With rev-vdW-DF2 with HSE06 band edges, we obtain for a substitutional Te impurity at the S site in 1T-HfS₂ [P3̄m1] (chemical potentials referenced to the elemental phases) (remark: not checked against measurements) a ΔHf (EF = E_VBM + Eg/2) of 1.33 eV and a preferred defect charge q with the electron chemical potential at mid-gap of 0.00 e.

Calculations on a substitutional Rh impurity at the Mo site in alpha-MoTe₂ (chemical potentials referenced to the elemental phases) with r2SCAN+rVV10 with HSE06 band edges (remark: not checked against measurements) yield a ΔHf (EF = E_VBM + Eg/2) of 1.24 eV and a preferred defect charge q with the electron chemical potential at mid-gap of 0.00 e.

With r2SCAN+rVV10 with HSE06 band edges, we obtain for vanadium (V, which isn't a vacancy) on Bi's site in rhombohedral Bi2Te3 [R-3m] (with the pure elements as reservoirs) (remark: not checked against measurements) a ΔHf (EF = E_VBM + Eg/2) of -0.23 eV and a preferred defect charge q with the electron chemical potential at mid-gap of -1 e.

With hybrid DFT (HSE06), we obtain for Ba on Ge's site in Ge4Se3S [P-1] (an ordered alloy, on the 2i site with 1 S + 2 Se neighbours at a mean 2.53 Å, with the pure elements as reservoirs) (remark: not checked against measurements) a ΔHf (EF = E_VBM + Eg/2) of -3.67 eV, a preferred defect charge q with the electron chemical potential at mid-gap of 0.00 e and a formation energy (charge 0, Fermi level at VBM) of -3.67 eV.

Calculations on Au on Mg's site in Mg3CdTe4 [P-43m] (an ordered alloy, with the pure elements as reservoirs) with rev-vdW-DF2 with HSE06 band edges (remark: not checked against measurements) yield a ΔHf (EF = E_VBM + Eg/2) of 2.49 eV and a preferred defect charge q with the electron chemical potential at mid-gap of -1 e.

Calculations on a substitutional Li impurity at the Zr site in ordered Hf₀.₅Zr₀.₅O₂ [P1̄] (ordered alloy, chemical potentials referenced to the elemental phases) with rev-vdW-DF2 with HSE06 band edges (remark: an unsure finite-size correction; not checked against measurements) yield a ΔHf (EF = E_VBM + Eg/2) of 6.75 eV and a preferred defect charge q with the electron chemical potential at mid-gap of -3 e.

With r2SCAN with HSE06 band edges, we obtain for a substitutional Cr impurity at the In site in cubic ordered In₀.₂₅Al₀.₇₅P [P4̄3m] (ordered alloy, chemical potentials referenced to the elemental phases) (remark: not checked against measurements) a ΔHf (EF = E_VBM + Eg/2) of 1.20 eV and a preferred defect charge q with the electron chemical potential at mid-gap of 0.00 e.

With hybrid DFT (HSE06), we obtain for a substitutional W impurity at the Mg site in cubic ordered Mg₀.₂₅Zn₀.₇₅Se [P4̄3m] (ordered alloy, chemical potentials referenced to the elemental phases) (remark: a hybrid suits this metal reservoir poorly; not checked against measurements) a ΔHf (EF = E_VBM + Eg/2) of 5.04 eV, a preferred defect charge q with the electron chemical potential at mid-gap of 2 e, a formation energy (charge +2, Fermi level at VBM) of 2.40 eV, a formation energy (charge +1, Fermi level at VBM) of 3.80 eV and a formation energy (charge 0, Fermi level at VBM) of 5.85 eV.

With rev-vdW-DF2 with HSE06 band edges, we obtain for a substitutional C impurity at the Se site in triclinic ordered GeSe₀.₂₅S₀.₇₅ [P1̄] (ordered alloy, chemical potentials referenced to the elemental phases) (remark: not checked against measurements) a ΔHf (EF = E_VBM + Eg/2) of 3.17 eV and a preferred defect charge q with the electron chemical potential at mid-gap of -2 e.

With r2SCAN with HSE06 band edges, we obtain for a substitutional vanadium impurity at the Nb site in B-Nb₂O₅ (chemical potentials referenced to the elemental phases) (remark: not checked against measurements) a ΔHf (EF = E_VBM + Eg/2) of 1.81 eV and a preferred defect charge q with the electron chemical potential at mid-gap of 0.00 e.

With r2SCAN with HSE06 band edges, we obtain for a substitutional Sc impurity at the Cu site in cuprite (Cu₂O) (chemical potentials referenced to the elemental phases) (remark: not checked against measurements) a ΔHf (EF = E_VBM + Eg/2) of -3.18 eV and a preferred defect charge q with the electron chemical potential at mid-gap of 2 e.

Calculations on Ag on As's site in monoclinic As2Se3 [P21/c] (on the 4e site with 3 Se neighbours at a mean 2.42 Å, with the pure elements as reservoirs) with r2SCAN+rVV10 with HSE06 band edges (remark: not checked against measurements) yield a ΔHf (EF = E_VBM + Eg/2) of 1.26 eV and a preferred defect charge q with the electron chemical potential at mid-gap of 0.00 e.

Calculations on an interstitial Au atom in zinc-blende ZnS [F4̄3m] (chemical potentials referenced to the elemental phases) with hybrid DFT (HSE06) (remark: a lower state may be missing; not checked against measurements) yield a ΔHf (EF = E_VBM + Eg/2) of 2.77 eV, a preferred defect charge q with the electron chemical potential at mid-gap of 1 e, a formation energy (charge +1, Fermi level at VBM) of 1.08 eV, a formation energy (charge 0, Fermi level at VBM) of 4.11 eV and a formation energy (charge -1, Fermi level at VBM) of 7.18 eV.

With hybrid DFT (HSE06), we obtain for Zr on Pb's site in rock-salt PbSe [Fm-3m] (with the pure elements as reservoirs) (remark: a hybrid suits this metal reservoir poorly; not checked against measurements) a ΔHf (EF = E_VBM + Eg/2) of -2.52 eV, a preferred defect charge q with the electron chemical potential at mid-gap of 2 e and a formation energy (charge +2, Fermi level at VBM) of -3.24 eV.

Calculations on a substitutional Cd impurity at the Hf site in hafnon (HfSiO₄) (chemical potentials referenced to the elemental phases) with r2SCAN with HSE06 band edges (remark: not checked against measurements) yield a ΔHf (EF = E_VBM + Eg/2) of 7.87 eV and a preferred defect charge q with the electron chemical potential at mid-gap of -2 e.

With r2SCAN with HSE06 band edges, we obtain for Be on Ba's site in rhombohedral BaTiO3 [R3m] (with the pure elements as reservoirs) (remark: not checked against measurements) a ΔHf (EF = E_VBM + Eg/2) of 3.62 eV and a preferred defect charge q with the electron chemical potential at mid-gap of 0.00 e.

Calculations on a substitutional Sc impurity at the Sb site in orthorhombic Sb₂Se₃ (substitutional on Wyckoff site 4c, surrounded by 5 selenium atoms at a mean 2.84 Å, atoms taken from and returned to the pure elements) with r2SCAN+rVV10 with HSE06 band edges (remark: not checked against measurements) yield a ΔHf (EF = E_VBM + Eg/2) of -3.60 eV and a preferred defect charge q with the electron chemical potential at mid-gap of 0.00 e.

Calculations on Re on Y's site in YAG (Y3Al5O12) [Ia-3d] (with the pure elements as reservoirs) with hybrid DFT (HSE06) (remark: a hybrid suits this metal reservoir poorly; not checked against measurements) yield a ΔHf (EF = E_VBM + Eg/2) of 8.98 eV, a preferred defect charge q with the electron chemical potential at mid-gap of 1 e, a formation energy (charge +3, Fermi level at VBM) of 1.98 eV, a formation energy (charge +2, Fermi level at VBM) of 3.27 eV, a formation energy (charge +1, Fermi level at VBM) of 5.84 eV and a formation energy (charge 0, Fermi level at VBM) of 9.79 eV.

Calculations on a substitutional Sr impurity at the Sc site in C-type Sc₂O₃ (at the 8a Wyckoff position, CN = 6 (O), d_avg = 2.12 Å, Δμi = 0 for all exchanged species, referenced to the pure elements) with rev-vdW-DF2 with HSE06 band edges (remark: a lower state may be missing; not checked against measurements) yield a ΔHf (EF = E_VBM + Eg/2) of 3.27 eV and a preferred defect charge q with the electron chemical potential at mid-gap of -1 e.

Calculations on a substitutional O impurity at the Te site in rhombohedral Bi₃SbTe₆ [R3̄m] (ordered alloy, Wyckoff position 6c with 3 Bi neighbors at an average distance of 3.07 Å, chemical potentials of the pure elements) with hybrid DFT (HSE06) (remark: a lower state may be missing; not checked against measurements) yield a ΔHf (EF = E_VBM + Eg/2) of -0.41 eV, a preferred defect charge q with the electron chemical potential at mid-gap of 0.00 e and a formation energy (charge 0, Fermi level at VBM) of -0.41 eV.

Calculations on an interstitial Li atom in cubic ordered Ga₀.₂₅Al₀.₇₅P [P4̄3m] (ordered alloy, chemical potentials referenced to the elemental phases) with rev-vdW-DF2 with HSE06 band edges (remark: a lower state may be missing; not checked against measurements) yield a ΔHf (EF = E_VBM + Eg/2) of -0.44 eV and a preferred defect charge q with the electron chemical potential at mid-gap of 1 e.

Calculations on O on Se's site in MgZn7Se8 [F-43m] (an ordered alloy, on the 16e site with 3 Zn + 1 Mg neighbours at a mean 2.47 Å, with the pure elements as reservoirs) with hybrid DFT (HSE06) (remark: not checked against measurements) yield a ΔHf (EF = E_VBM + Eg/2) of -0.88 eV, a preferred defect charge q with the electron chemical potential at mid-gap of 0.00 e and a formation energy (charge 0, Fermi level at VBM) of -0.88 eV.

With r2SCAN+rVV10 with HSE06 band edges, we obtain for an interstitial Ag atom in monoclinic BiSbTe₃ [P2/m] (ordered alloy, chemical potentials referenced to the elemental phases) (remark: an unsure finite-size correction; a lower state may be missing; not checked against measurements) a ΔHf (EF = E_VBM + Eg/2) of 0.44 eV and a preferred defect charge q with the electron chemical potential at mid-gap of 1 e.

With hybrid DFT (HSE06), we obtain for Nb on Al's site in CuAu-ordered GaAlAs2 [P-4m2] (an ordered alloy, with the pure elements as reservoirs) (remark: a hybrid suits this metal reservoir poorly; not checked against measurements) a ΔHf (EF = E_VBM + Eg/2) of 2.08 eV, a preferred defect charge q with the electron chemical potential at mid-gap of 0.00 e, a formation energy (charge +2, Fermi level at VBM) of 1.56 eV, a formation energy (charge +1, Fermi level at VBM) of 1.56 eV and a formation energy (charge 0, Fermi level at VBM) of 2.08 eV.